Crystal & Symmetry & System & Theory & Remark & Result \\
\hline
Ge$_2$S$_3$Se$_5$Sn$_2$ & P3m1 & neutral tin on the germanium site (Sn$_{Ge}$) (next to 6 Se), 36-atom cell, μ$_i$ = μ$_i$(pure element) & optB88-vdW & - & formation energy -0.61 eV \\
YNiGa & Pnma & neutral Y vacancy, 24-atom cell, from the pure elements & HSE06 hybrid DFT & doubtful: it includes the strain energy of another functional's geometry & formation energy 3.18 eV \\
C-type lutetium disilicate & - & scandium dopant on a lutetium site (Sc$_{Lu}$), doped with 10% scandium & HSE06 hybrid DFT & - & lattice constant a 6.738 Å; lattice constant b 8.833 Å; lattice constant c 4.725 Å; mean distance from the doped site to its 6 nearest neighbours 2.140 Å; change in volume per atom -0.980 % \\
BaSr & P6$_3$/mmc & neutral barium-site vacancy (V$_{Ba}$), 36-atom supercell & r2SCAN meta-GGA & - & density of states within about 0.4 eV of the Fermi level 1.496 states/eV per atom \\
GaKTe$_2$ & C2/m & - & GGA-PBEsol & - & computed band gap 0.00 eV \\
AuPd$_6$Zn$_2$ & - & (010)-oriented film, ~11 Å thick ({001} of the parent tetragonal lattice), outermost Pd replaced by Cu & r2SCAN meta-GGA & - & work function 4.35 eV \\
CaAu6Si2 & P4/mmm & - & GGA-PBEsol & - & density of states within about 0.4 eV of the Fermi level 0.304 states/eV per atom \\
TaW$_7$ & P$\bar{4}$m2 & - & r2SCAN meta-GGA & - & density of states within about 0.4 eV of the Fermi level 0.476 states/eV per atom \\
AlInSc(11$\bar{2}$0) slab & P$\bar{6}$m2 & 11.6 Å thick film & HSE06 hybrid DFT & doubtful: it includes the strain energy of another functional's geometry & surface energy 0.89 J/m2 \\
Mo$_3$Si$_2$V$_3$(10$\bar{1}$0) slab & R32 & 9.7 Å thick film & vdW-DF3-opt2 & - & density of states within about 0.2 eV of the Fermi level 0.912 states/eV per atom \\
Pd$_{12}$Ti$_3$Y & P4/mmm & neutral interstitial boron (B$_{i}$), 32-atom cell, μ$_i$ = μ$_i$(pure element) & r2SCAN meta-GGA & - & formation energy 0.78 eV \\
Cr$_2$GeSe$_6$V & R3 & lead dopant on a chromium site (Pb$_{Cr}$) (site 2 of 2), site fraction 1/8 & GGA-PBEsol & - & density of states within about 0.4 eV of the Fermi level 0.461 states/eV per atom; spin polarisation near the Fermi level 62.13 %; net spin moment of the cell 25.2 μB; largest spin moment on one atom 2.881 μB \\
vanadium metal & Im$\bar{3}$m & - & GGA-PBEsol & - & density of states within about 0.4 eV of the Fermi level 1.634 states/eV per atom \\
1:2 ordered perovskite barium cobalt tantalate & - & - & r2SCAN meta-GGA & - & density of states within about 0.4 eV of the Fermi level 0.010 states/eV per atom; largest spin moment on one atom 2.673 μB \\
PbSSeSn(10$\bar{1}$0) slab & R$\bar{3}$m & 4.8 Å thick film & rSCAN & doubtful: it includes the strain energy of another functional's geometry & surface energy 0.22 J/m2 \\
O$_4$SrY & C2/m & - & SevenNet-l3i5 (machine-learned potential) & - & bulk modulus 68 GPa \\
AcNa$_2$S$_4$Y & P2/m & neutral sulfur-site vacancy (V$_{S}$) (next to 1 Ac, 3 Na and 2 Y), 32-atom cell, μ$_i$ = μ$_i$(pure element) & HSE06 hybrid DFT & doubtful: it includes the strain energy of another functional's geometry & formation energy 4.91 eV \\
Bi$_2$GaMg & P4/mmm & - & BEEF-vdW & - & volume 27.7 Å³/atom \\
Cu$_2$TeY$_2$ & P$\bar{6}$m2 & manganese dopant on a copper site (Mn$_{Cu}$) (site 2 of 2), doped with 25% manganese & GGA-PBEsol & - & density of states within about 0.4 eV of the Fermi level 0.683 states/eV per atom; spin polarisation near the Fermi level -8.67 %; largest spin moment on one atom 2.910 μB \\
S$_{10}$Sn$_4$Ti & P$\bar{3}$m1 & lead dopant on a tin site (Pb$_{Sn}$) (site 2 of 2), site fraction 1/16 & DFT-LDA & doubtful: the cells may differ in a second way, such as a distortion that only some of them made, so their differences needn't come from the stated change & computed gap between filled and empty levels 0.200 eV \\
HfNbS$_6$Zr & P312 & 2D form, 2-layer-thick film & r2SCAN meta-GGA & - & work function 5.47 eV \\
GaTi$_3$(111) slab & Pm$\bar{3}$m & 6.9 Å thick film & HISS & doubtful: it includes the strain energy of another functional's geometry & surface energy 2.19 J/m2 \\
C$_3$NbTa$_2$ & P$\bar{3}$m1 & - & optB88-vdW & - & density of states within about 0.4 eV of the Fermi level 0.322 states/eV per atom \\
AuInSn & F$\bar{4}$3m & - & r2SCAN meta-GGA & - & lattice constant a 6.632 Å \\